Simulation summary

| Crystal | System | Functional | Remark | ¹⁷O quadrupole coupling C_Q (eQV_zz/h) [MHz] |
|---|---|---|---|---|
| amorphous ternary oxide containing gallium and zinc in a mole ratio of 1 to 2 | O atom (bonded to 4 Zn; 3.31 Å from the defect) at an O vacancy holding one H (charge +1; as H on metal; the missing O was bonded to 1 Ga and 2 Zn; nearest metals Ga at 1.8 Å, Zn at 1.9 Å, Zn at 2.4 Å, Zn at 3.3 Å and Zn at 3.4 Å) | LAK on r2SCAN geometries | such values missed their lab check; a learned potential made the glass | -1.71 |
| amorphous ternary oxide containing gallium and zinc in a mole ratio of 5 to 1 | O atom (bonded to 3 Ga; 3.66 Å from the defect) at interstitial H (charge +1; as a hydroxyl; nearest metals Ga at 2.5 Å, Ga at 2.6 Å, Ga at 3.1 Å, Ga at 3.4 Å and Ga at 3.5 Å) | HSE06 on r2SCAN geometries | such values missed their lab check; a learned potential made the glass | 4.90 |